Within PET-OMat-S (machine-learned potential), FeBi2ScO6 (R3, rhombohedral) (remark: not the ground state) is found to have an elastic constant C44 of 44.81 GPa, a Poisson's ratio (Hill average) of 0.296, a longitudinal speed of sound in a polycrystal of 4.699 km/s, a transverse speed of sound in a polycrystal of 2.528 km/s and an elastic Debye temperature of 353.2 K.

MnCdTe2 (Pm, monoclinic) was studied in PBEsol, where its volume equals 31.8 Å³/atom.